DFT results

HfSnSiO6 (P2, No. 3), ε_[010] = +3%, uniaxial
functional: PET-OMAD-S (machine-learned potential)
ΔE vs. the undeformed cell: 2.224 meV atom⁻¹
longitudinal stress in uniaxial tension (+) or compression (−): 1.237 GPa

L10 NiFe (P4/mmm)
functional: WC
near-Fermi-level density of states (DOS, window half-width ≈ 0.2 eV): 0.647 states/eV per atom
average electron speed at the Fermi level: 4.450 10⁵ m/s
spin polarization around the Fermi energy: -40.93 %
maximum atom-resolved spin moment: 2.615 μ_B
experimental value: Fe0.5Ni0.5 (alloy, Fm-3m): ordered moment = 2.6 μB (for Fe, neutron diffraction and magnetometry)

ZrGeO4 (P-4m2, No. 115)
functional: GGA-PBEsol
remark: doubtful: it includes the strain energy of another functional's geometry
formation energy: -2.4 eV per atom

SrMgTi2O6 (I-42m)
functional: GGA-PBEsol
frequency of the lowest Γ-point optical mode (negative values denote imaginary frequencies): -172.0 1/cm

Pb3ZnTe4 (R-3m), at 6 GPa
functional: r²SCAN
remark: doubtful
near-Fermi-level density of states (DOS, window half-width ≈ 0.2 eV): 0.048 states/eV per atom

Hf2LaKO6 (Amm2, No. 38)
functional: r²SCAN
cell length a: 8.237 angstrom
length of lattice vector b: 5.768 angstrom
unit-cell edge length c: 5.782 angstrom
mass density: 7.629 g/cm3
mean nearest-neighbour distance: 2.188 angstrom

NbTa2N3 (P3, No. 143)
functional: MS2
near-Fermi-level density of states (DOS, window half-width ≈ 0.4 eV): 0.116 states/eV per atom

epsilon-SnCu3 (Pmmn, No. 59), ε_[001] = -2%, uniaxial
functional: BLYP
near-Fermi-level density of states (DOS, window half-width ≈ 0.2 eV): 0.282 states/eV per atom
ΔE vs. the undeformed cell: 1.115 meV atom⁻¹
longitudinal stress in uniaxial tension (+) or compression (−): -1.125 GPa

ZnAgZrC2 (I-4m2, No. 119), 3 GPa
functional: GGA-PBE
volume change: -3.011 %

NbZr2HfO8 (Amm2, No. 38)
functional: GGA-PBE
formation energy: -3.1 eV per atom

In2SeS (Pm, No. 6)
functional: HSE06@PBE
calculated direct band gap: 1.177 eV

B1 PbSe
functional: r²SCAN
modulus of rigidity (Hill average): 29.58 GPa
E_Hill: 74.53 GPa
elastic stiffness constant C11: 128.4 GPa
elastic stiffness constant C12: 13.41 GPa
elastic stiffness constant C44: 18.30 GPa
experimental value: shear modulus = 25.4 GPa, Young's modulus = 65.2 GPa (300 K, ultrasonic pulse-echo), C11 = 123.7 GPa (rock salt, 298 K), C12 = 19 GPa (300 K), C44 = 15.9 GPa (rock salt, 298 K)